[r2SCAN+rVV10] BaY4Sn4Se (space group Pmmn, orthorhombic), spin-unpolarized: energy of formation = -1.16 eV/atom
[r²SCAN] SmRu2Si2 (space group P21/m, monoclinic): energy of formation = -0.87 eV/atom
[r²SCAN] Mg4Hf3N7 (space group R3, rhombohedral): energy of formation = -1.48 eV/atom
[r²SCAN] Ta2C (space group R-3m): energy of formation = -0.58 eV/atom; vs expt.: Ta2C (P-3m1): formation enthalpy -47.2 kcal/mol (298 K)
[r²SCAN] CdAl2SiP4 (space group Cmc21, orthorhombic): energy of formation = -0.48 eV/atom
[r²SCAN] Cs4Ge4Ta2O15 (space group R-3m, rhombohedral): energy of formation = -2.25 eV/atom
[r2SCANh] Li4Mg2GeSe2 (space group I-4m2, tetragonal): energy of formation = -1.00 eV/atom
[HSE] BiAlO3 (space group Pcca): energy of formation = -2.10 eV/atom